Hf₂MoWS₄Te₄ (Cm, No. 8)
functional: r2SCAN+D3(BJ)
remark: doubtful: it includes the strain energy of another functional's geometry
mixing energy relative to HfMoS₂Te₂ and HfWS₂Te₂ in the P3m1 structure: -2.053 meV per atom